HSE06 run on MnCu2Al Heusler alloy (Fm-3m) finished: near-Fermi-level density of states (DOS, window half-width ≈ 0.4 eV) = 0.268 states/eV per atom, spin polarisation in the vicinity of the Fermi level = -17.99 %, highest spin moment of any atom = 4.243 μ_B; vs lab value: ordered moment 4 μB (Heusler, for Mn)
HSE06 run on Al5 Cu1 Ru4, (110) surface slab, ~9 Å thick ({310} of the parent cubic lattice), outermost Ru replaced by Ir finished: near-Fermi-level density of states (DOS, window half-width ≈ 0.2 eV) = 0.246 states/eV per atom
HSE06 run on Ga1 Si3 Y3(100) surface (Imm2), 9.7 Å slab finished: electron work function = 3.74 eV
r²SCAN+rVV10 run on Mg4 Nb1 Pd5(101) surface (P4/mmm), 8.7 Å slab (remark: doubtful: it includes the strain energy of another functional's geometry) finished: specific surface energy = 1.85 J/m^2
SG4 run on AgAuS2 (P21/c) (remark: doubtful: it includes the strain energy of another functional's geometry) finished: formation energy per atom = -0.01 eV/atom
optPBE-vdW run on Al4 Ga2 N3 P3 (P3m1), P-site Te (Te_P) (next to 4 Ga), site fraction 1/12 finished: theoretical energy gap between occupied and unoccupied states = 0.000 eV
PET-OMat-S (machine-learned potential) run on Ag7 Cu1 (I4/mmm), neutral native Cu interstitial (Cu_i), Ag-rich environment, 32 atoms per supercell finished: E_f = 1.23 eV
SevenNet-l3i5 (machine-learned potential) run on Sr3Mg2In9 (C2/m), neutral Mg vacancy, 28-atom cell, from the pure elements finished: E_f = 0.34 eV
rev-vdW-DF2 run on InSbO3 (R-3), sheet, 1 layer finished: average electron effective mass = 0.78 mₑ
r²SCAN+rVV10 run on Au1 Ca1 Pt1 Sr1 (F-43m) finished: near-Fermi-level density of states (DOS, window half-width ≈ 0.2 eV) = 0.466 states/eV per atom, average v_F = 6.970 10⁵ m/s
BLYP run on As1 La1 N1 Ru1(100) surface (P4/nmm), 8.1 Å slab finished: electron work function = 2.54 eV
HSE06 run on Ti5Ir6Zn (Immm), (001) surface, 6.2 Å film finished: theoretical energy band gap = 0.00 eV